Computed values

TaC [Fm-3m], in tension along [110], other stresses relaxed / DFT (PBEsol) / true tensile stress (at 1% tensile strain) 5.13 GPa / true tensile stress (at 2.5% tensile strain) 12.4 GPa / true tensile stress (at 5% tensile strain) 22.8 GPa / true tensile stress (at 7.5% tensile strain) 31.9 GPa
Al3 Sc1 [Pm-3m], L12 phase, under P = −2 GPa, tensile loading along [111], remaining stress components relaxed, stress and strain referred to the hydrostatic state / r2SCAN meta-GGA / true tensile stress (at 1% tensile strain) 1.77 GPa / true tensile stress (at 2.5% tensile strain) 4.14 GPa / true tensile stress (at 5% tensile strain) 7.38 GPa / true tensile stress (at 7.5% tensile strain) 9.87 GPa / true tensile stress (at 10% tensile strain) 11.9 GPa / true tensile stress (at 12.5% tensile strain) 13.3 GPa
ZnO [P63mc], wurtzite structure, under a constant hydrostatic pressure of 8 GPa, in tension along [0001], other stresses relaxed, stress and strain counted from the hydrostatic state / r2SCAN meta-GGA / true tensile stress (at 1% tensile strain) 1.42 GPa / true tensile stress (at 2.5% tensile strain) 3.56 GPa / true tensile stress (at 5% tensile strain) 7.79 GPa / true tensile stress (at 7.5% tensile strain) 12.8 GPa / true tensile stress (at 10% tensile strain) 18.3 GPa / true tensile stress (at 12.5% tensile strain) 24.1 GPa
Si2 Ti1 [Cmcm], C49 structure, axes a < c < b, uniaxial tension along [100], other stresses relaxed / r2SCAN meta-GGA / true tensile stress (at 1% tensile strain) 2.44 GPa / true tensile stress (at 2.5% tensile strain) 5.85 GPa / true tensile stress (at 5% tensile strain) 11.0 GPa / true tensile stress (at 7.5% tensile strain) 15.4 GPa / true tensile stress (at 10% tensile strain) 19.0 GPa / true tensile stress (at 12.5% tensile strain) 21.8 GPa
W [Pm-3n], A15 structure, in tension along [111], other stresses relaxed / DFT (PBEsol) / true tensile stress (at 1% tensile strain) 2.73 GPa / true tensile stress (at 2.5% tensile strain) 6.69 GPa / true tensile stress (at 5% tensile strain) 12.8 GPa / true tensile stress (at 7.5% tensile strain) 18.3 GPa / true tensile stress (at 10% tensile strain) 22.9 GPa / true tensile stress (at 12.5% tensile strain) 26.7 GPa
Rh [Fm-3m], uniaxial strain εzz, z ⊥ (110), εxx = εyy = εxy = 0 / r2SCAN meta-GGA (remark: run without spin, though a magnetic state lies lower at the highest stress; past the first instability in r2SCAN) / true tensile stress (at 30% tensile strain) 34.8 GPa / true tensile stress (at 33% tensile strain) 35.0 GPa / true tensile stress (at 36% tensile strain) 35.4 GPa / true tensile stress (at 39% tensile strain) 35.7 GPa / true tensile stress (at 42% tensile strain) 35.9 GPa / true tensile stress (at 45% tensile strain) 36.0 GPa
Cu [Fm-3m], ordered substitutional alloy with Te occupying 1/16 of the Cu sites, charge-neutral Cu15Te supercell (Im-3m) under uniaxial tensile stress along [110] / DFT (PBEsol) / true tensile stress (at 1% tensile strain) 1.12 GPa / true tensile stress (at 2.5% tensile strain) 2.43 GPa / true tensile stress (at 5% tensile strain) 3.62 GPa / true tensile stress (at 6.2% tensile strain) 3.84 GPa / true tensile stress (at 7.5% tensile strain) 3.91 GPa / true tensile stress (at 8.8% tensile strain) 3.81 GPa
Ru [P6_3/mmc], ordered substitutional alloy with Zr occupying 1/16 of the Ru sites, cell formula Ru15Zr, SG P-6m2, charge 0, tensile axis [0001], other σij = 0 / DFT (PBEsol) / true tensile stress (at 1% tensile strain) 5.03 GPa / true tensile stress (at 2.5% tensile strain) 12.0 GPa / true tensile stress (at 5% tensile strain) 22.1 GPa / true tensile stress (at 7.5% tensile strain) 30.2 GPa / true tensile stress (at 10% tensile strain) 34.9 GPa / true tensile stress (at 12.5% tensile strain) 35.7 GPa
GeTe [R3m], polar rhombohedral structure, in tension along [2-1-13], other stresses relaxed / RPBE / true tensile stress (at 10% tensile strain) 0.72 GPa / true tensile stress (at 12.5% tensile strain) 0.65 GPa